the aqueous cleavage of the Si-O bond of Si(CH3)2(OSi(CH3)3)-OSi(CH3)3 by OH⁻, 3 further explicit waters, etchant at 1 mol/L, associative path
functional: r2SCAN-D4/SMD//B3LYP-D4
remark: this method missed its lab check
Gibbs free energy of activation ΔG‡ at 25 °C for the greatest climb from the reactants or any previously reached minimum: 90.4 kJ mol⁻¹
lg(k/s⁻¹) per bond from Eyring theory at 25 °C and c(etchant) = 1 mol/L: -3.0

breaking of the germanium-hydrogen bond in GeH(SiH3)2-H (a molecular model of SiGe) by the F⁻ ion in water, 3 further explicit waters, etchant at 1 mol/L, an alternative to the lowest path found, direct path with no adduct
functional: DLPNO-CCSD(T)/CBS//B3LYP-D4 plus ωB97M-V/SMD solvation
remark: this method missed its lab check; ωB97M-V's barriers for Ge and SiGe are far above those from measured etch rates
Gibbs free energy of activation ΔG‡ at 25 °C for the greatest climb from the reactants or any previously reached minimum: 207.6 kJ mol⁻¹